DFT results

compound; space group; system; functional; result
GaHfIr2; P4/mmm, tetragonal; -; r2SCAN meta-GGA; "electric field gradient Vzz at Ir 17.3 ×10²¹ V/m²; electric field gradient asymmetry η at the iridium nucleus 0.84; size of the Ir NMR quadrupolar coupling CQ 342 MHz; highest nuclear quadrupole resonance frequency of iridium 190 MHz; electric field gradient Vzz at Hf -14.6 ×10²¹ V/m²"
AuSiAs; C2; 197Au Mössbauer spectrum; r2SCAN meta-GGA; "Au quadrupole splitting 5.18 mm/s; electric field gradient Vzz at Au 48.6 ×10²¹ V/m²; electric field gradient asymmetry η at the gold nucleus 0.15"